Calculated properties

1. strontium copper arsenide (SrCuAs) [#194], compare: mixture: RPBE against the same mixture energy above the competing-phase mixture (RPBE) -83 meV/atom
2. K2Si4S9 [P1], compare: mixture: RPBE against the same mixture energy above the competing-phase mixture (RPBE) 116 meV/atom